Computed values

first transition state in the aqueous oxidation of the Ge-Ge bond of Ge(GeH3)(OH)F-GeH3 (a cluster model of germanium) by HO2⁻, 3 further explicit waters, etchant at 1 mol/L, multistep oxidation; at this point: Ge-O forms | ωB97M-V/SMD//B3LYP-D4 | Wiberg bond index of the Ge–Ge bond to the leaving group: 0.93 | q_IAO(central Ge): 0.95 e | IAO atomic charge on the departing Ge atom: 0.27 e
first transition state in the aqueous oxidation of the Ge-Ge bond of Ge(GeH3)(OH)F-GeH3 (a cluster model of germanium) by H2O2, 3 further explicit waters, etchant at 1 mol/L, multistep oxidation; at this point: Ge-O forms and 2 H transfers | ωB97M-V/SMD//B3LYP-D4 | Wiberg bond index of the Ge–Ge bond to the leaving group: 0.91 | q_IAO(central Ge): 0.96 e | IAO atomic charge on the departing Ge atom: 0.24 e | Wiberg bond order (WBO) of the forming germanium–oxygen bond: 0.41
transition state in the aqueous oxidation of the Ge-Ge bond of GeH(GeH3)2-GeH3 (a cluster model of germanium) by H2SO5, 3 further explicit waters, etchant at 1 mol/L, its parts already together, one-step oxidation; at this point: 2 Ge-O bonds form, Ge-Ge breaks and O-O breaks | ωB97M-V/SMD//B3LYP-D4 (remark: probably too high, as this functional overestimates saddles with a long O-O bond) | Wiberg bond index of the Ge–Ge bond to the leaving group: 0.76 | q_IAO(central Ge): 0.08 e | IAO atomic charge on the departing Ge atom: 0.36 e | Wiberg bond order (WBO) of the forming germanium–oxygen bond: 0.19
second transition state in the aqueous oxidation of the Ge-Ge bond of GeH2(OH)-GeH3 (a cluster model of germanium) by H2O2 with HCl, 3 further explicit waters, etchant at 1 mol/L, its parts already together, multistep oxidation; at this point: H transfer | ωB97M-V/SMD//B3LYP-D4 | Wiberg bond index of the Ge–Ge bond to the leaving group: 0.97 | q_IAO(central Ge): 0.64 e | IAO atomic charge on the departing Ge atom: 0.28 e
first transition state in the aqueous cleavage of the Ge-Ge bond of Ge(GeH3)(OH)2-GeH3 (a cluster model of germanium) by HF2⁻, no further explicit waters, etchant at 1 mol/L, associative path; at this point: Ge-F forms | ωB97M-V/SMD//B3LYP-D4 | Wiberg bond index of the Ge–Ge bond to the leaving group: 0.93 | q_IAO(central Ge): 0.95 e | IAO atomic charge on the departing Ge atom: 0.26 e | Wiberg bond order (WBO) of the forming germanium–fluorine bond: 0.13